{"formula": "Sc-Cu compound ScCu5", "sg": "No. 191", "xc": "r2SCAN", "colour parameter L*": 80, "a* value": 3, "CIELAB b*": 6, "CIELAB chroma C*": 6}
{"formula": "Sr-Mg-Ag compound SrMg3Ag", "sg": "No. 11", "xc": "r2SCAN", "colour parameter L*": 88, "a* value": 1, "CIELAB b*": 1, "CIELAB chroma C*": 1}
{"formula": "Chevrel phase ErMo6S8", "xc": "r2SCAN", "colour parameter L*": 74, "a* value": -1, "CIELAB b*": 7, "CIELAB chroma C*": 7}
{"formula": "Sc-Cu-Zn compound Sc6Cu2Zn", "sg": "No. 71", "xc": "r2SCAN", "colour parameter L*": 78, "a* value": 2, "CIELAB b*": 4, "CIELAB chroma C*": 4}
{"formula": "Zr4C2As", "sg": "Cmcm", "xc": "r2SCAN", "colour parameter L*": 70, "a* value": 2, "CIELAB b*": 1, "CIELAB chroma C*": 2}
{"formula": "Y-Zr-Cu compound YZr2Cu6", "sg": "No. 191", "xc": "r2SCAN", "colour parameter L*": 83, "a* value": 6, "CIELAB b*": 13, "CIELAB chroma C*": 14}
{"formula": "Y3Mg3CuAgGa", "sg": "No. 174", "xc": "r2SCAN", "colour parameter L*": 84, "a* value": -4, "CIELAB b*": 5, "CIELAB chroma C*": 7}
{"formula": "Y2Ni4GeP3", "sg": "No. 99", "xc": "r2SCAN", "colour parameter L*": 73, "a* value": 1, "CIELAB b*": 3, "CIELAB chroma C*": 3}
{"formula": "La6Ge2BiSe3", "sg": "No. 12", "xc": "r2SCAN+rVV10", "colour parameter L*": 63, "a* value": 0.00, "CIELAB b*": -3, "CIELAB chroma C*": 3}
{"formula": "Y4RhAl12", "sg": "Im-3m", "xc": "r2SCAN", "colour parameter L*": 80, "a* value": -1, "CIELAB b*": -1, "CIELAB chroma C*": 1}
{"formula": "calcium nickel silicide (Ca4Ni4Si3)", "sg": "No. 63", "xc": "r2SCAN", "colour parameter L*": 76, "a* value": 5, "CIELAB b*": 3, "CIELAB chroma C*": 6}
{"formula": "Ni-Fe-Al compound Ni2FeAl", "sg": "No. 225", "xc": "r2SCAN", "colour parameter L*": 77, "a* value": -1, "CIELAB b*": -7, "CIELAB chroma C*": 7}
{"formula": "iridium germanide (IrGe2)", "sg": "No. 58", "xc": "r2SCAN", "colour parameter L*": 70, "a* value": -1, "CIELAB b*": -1, "CIELAB chroma C*": 1}
{"formula": "gamma-zirconium monohydride", "xc": "r2SCAN", "colour parameter L*": 74, "a* value": 2, "CIELAB b*": 0.00, "CIELAB chroma C*": 2}
{"formula": "SrGeP", "sg": "No. 129", "xc": "r2SCAN+rVV10", "colour parameter L*": 69, "a* value": -9, "CIELAB b*": 7, "CIELAB chroma C*": 12}
{"formula": "Bi3Te2Se", "sg": "No. 164", "xc": "r2SCAN+rVV10", "colour parameter L*": 84, "a* value": 0.00, "CIELAB b*": -6, "CIELAB chroma C*": 6}
{"formula": "Zr-Pt-Zn compound Zr6PtZn", "sg": "No. 139", "xc": "r2SCAN", "colour parameter L*": 83, "a* value": 0.00, "CIELAB b*": 7, "CIELAB chroma C*": 7}
{"formula": "Pd3SbAs", "sg": "No. 12", "xc": "r2SCAN", "colour parameter L*": 82, "a* value": 1, "CIELAB b*": 6, "CIELAB chroma C*": 6}
{"formula": "Sr-Co-Al compound SrCoAl4", "sg": "No. 51", "xc": "r2SCAN", "colour parameter L*": 79, "a* value": 0.00, "CIELAB b*": 1, "CIELAB chroma C*": 1}
{"formula": "strontium iridium germanide (SrIrGe2)", "sg": "No. 63", "xc": "r2SCAN", "colour parameter L*": 70, "a* value": 1, "CIELAB b*": 6, "CIELAB chroma C*": 7}
{"formula": "niobium aluminum nitride (Nb3Al3N)", "sg": "No. 227", "xc": "r2SCAN", "colour parameter L*": 78, "a* value": 2, "CIELAB b*": 2, "CIELAB chroma C*": 3}
{"formula": "lanthanum yttrium germanide (LaYGe)", "sg": "No. 139", "xc": "r2SCAN", "colour parameter L*": 74, "a* value": 2, "CIELAB b*": 7, "CIELAB chroma C*": 7}
{"formula": "yttrium vanadium boride (YVB4)", "sg": "No. 191", "xc": "r2SCAN", "colour parameter L*": 78, "a* value": 1, "CIELAB b*": 4, "CIELAB chroma C*": 4}
{"formula": "Ti4CuC2S", "sg": "P-6m2", "xc": "r2SCAN", "colour parameter L*": 72, "a* value": 4, "CIELAB b*": -3, "CIELAB chroma C*": 5}
{"formula": "Cu2PtGa", "sg": "Pmmn", "xc": "r2SCAN", "colour parameter L*": 82, "a* value": -1, "CIELAB b*": 7, "CIELAB chroma C*": 7}
{"formula": "Pr-Rh-Sn compound PrRhSn", "sg": "No. 189", "xc": "r2SCAN", "colour parameter L*": 78, "a* value": -6, "CIELAB b*": 4, "CIELAB chroma C*": 7}
{"formula": "strontium zirconium nitride (SrZr3N4)", "sg": "No. 194", "xc": "r2SCAN", "colour parameter L*": 71, "a* value": 33, "CIELAB b*": 46, "CIELAB chroma C*": 57}
{"formula": "MgFePt6", "sg": "P4/mmm", "xc": "r2SCAN", "colour parameter L*": 85, "a* value": 1, "CIELAB b*": 3, "CIELAB chroma C*": 3}
{"formula": "Ta2MnFeIr2Zn2", "sg": "No. 115", "xc": "r2SCAN", "colour parameter L*": 75, "a* value": 0.00, "CIELAB b*": 0.00, "CIELAB chroma C*": 0.00}
{"formula": "Sc-Au-In compound Sc2Au3In", "sg": "No. 164", "xc": "r2SCAN", "colour parameter L*": 75, "a* value": 4, "CIELAB b*": 3, "CIELAB chroma C*": 5}
{"formula": "Sr-Ag-Ga compound Sr4Ag3Ga", "sg": "No. 25", "xc": "r2SCAN", "colour parameter L*": 81, "a* value": -3, "CIELAB b*": 9, "CIELAB chroma C*": 9}
{"formula": "Ca-Au-Al compound Ca2AuAl7", "sg": "No. 115", "xc": "r2SCAN", "colour parameter L*": 83, "a* value": -1, "CIELAB b*": -3, "CIELAB chroma C*": 3}